formula & system & method & remark & assigned motion's contribution to the vibrational band [%] \\
\hline
Si(110) covered with hydrogen except at the reacting site & band of the torsion of SiH bonded to Ge (mixed with the bend of H bonded to two Si; one mode per cell) at the reacting site after the step SiH3* → SiH* + H2(g) (at two bonded surface atoms (Ge-SiH3 and Ge-H)), cell area 1.3 nm² & r2SCAN+rVV10 & the product may have lower forms & 49 \\
amorphous SiO2 with 4.1 OH per nm² & band of the wag of CH2 bonded to C and Si (one mode per cell) at the reacting site after the step O-H* + Si(nPr)Cl3 → O-Si(nPr)Cl2* + HCl, 1.5 nm² cell & r2SCAN+rVV10 & one small patch, and a learned potential made the glass; the product may have lower forms & 67 \\
hydroxylated m-HfO$_{2}$($\bar{1}$11) with 2.3 terminal and 2.3 bridging OH groups per nm² & band of the torsion of OH bonded to Hf (mixed with the motion of the slab's own bonds; one mode per cell) at the reacting site before the step O-H* + WF6 → O-WF5* + HF, cell area 1.3 nm² & r2SCAN+rVV10 & less sure, as it couples to atoms that were held & 63 \\
β-Si$_{3}$N$_{4}$(0001) with NH$_{2}$ and NH coverages of 6.0 and 6.0 nm⁻² & band of the rock of CH3 bonded to N (mixed with the Hf-N stretch of N bonded to two C and Hf; the 4th highest in wavenumber of 4 such; one mode per cell) at the reacting site after the step N-H* + HfCp(NMe2)3 → N-Hf(C5H5)(NMe2)2* + HNMe2, cell area 1.5 nm² & r2SCAN+rVV10 & the product may have lower forms; less sure, as it couples to atoms that were held & 37 \\
Si0.5Ge0.5(100), with OH on each dimer's Si and H on its Ge, on alternate sides of the row & band of the bend of OH bonded to Si (mixed with the motion of the slab's own bonds; Si-O stretch of OH bonded to Si; 3 modes per cell), cell area 1.2 nm² & r2SCAN+rVV10 & one random arrangement of the alloy & 44 \\
AlN(10-10), with one NH2 on each top Al and one H on each top N & band of the wag of NH2 bonded to Al (3 modes per cell) at the reacting site after the step N-H* + MoO2Cl2 → N-MoO2Cl* + HCl, 0.9 nm² cell & r2SCAN+rVV10 & the product may have lower forms; less sure, as it couples to atoms that were held & 58 \\
surface-hydroxylated α-Al$_{2}$O$_{3}$(0001) with bridge-bonded OH at an areal density of 15.3 nm⁻² & band of the bend of CH bonded to two C (mixed with the C-C stretch of CH bonded to two C; bend of CH bonded to two C and Hf; the 3rd highest in wavenumber of 7 such; one mode per cell) at the reacting site after the step O-H* + Hf(MeCp)2Me(OMe) → O-Hf(MeCp)2(OMe)* + CH4, cell area 1.4 nm² & r2SCAN+rVV10 & the product may have lower forms & 27 \\
adsorbate-free Cu(111) & band of the bend of CH bonded to two C (mixed with the C-C stretch of CH bonded to two C; bend of CH bonded to two C and Cu; the 4th highest in wavenumber of 8 such; one mode per cell) at the reacting site after the step aniline → NHPh* + H* (aniline dissociates at a bond to H), cell area 0.9 nm² & r2SCAN+rVV10 & the product may have lower forms & 37 \\